DFT results

reaction cyclo[CCCHCHCH]* → CCHCHCHC* on Mo(110) precovered with 10.7 O per nm², A = 1.12 nm² / optB88-vdW//rev-vdW-DF2 (remark: the same calculation in rev-vdW-DF2 missed its lab check on clean surfaces' barriers; the layer has a lower arrangement that the search missed; the barrier may be far too high, as the path may not begin at the reactant's lowest pose; the layer rearranges into a higher form than its reference, and a lower one may exist) / activation barrier from the adsorbed reactant 1.01 eV / energy of the transition state less that on the clean surface, both relative to the gas 1.10 eV
boron occupying interstitial sites at the (101) twin boundary of MnP-structured NiSi, areal solute density 0.99 atoms/nm² / PBEsol (remark: not checked against measurements; a lower structure may exist) / segregation energy from the same sort of site in bulk NiSi (negative if bound) (most stable site) -2.14 eV
V_W–V_Se divacancy in free-standing monolayer 2H-WSe2 / rev-vdW-DF2 (remark: not checked against measurements) / binding energy (positive if they attract) (between neutral defects) 1.83 eV
MAX-phase Ti2AlN / LAK (remark: not checked against measurements) / Fermi surface area summed over both spins 22.5 Å⁻² / mean Fermi velocity 4.55 ×10⁵ m/s / density of states at the Fermi level 0.437 states/(eV atom)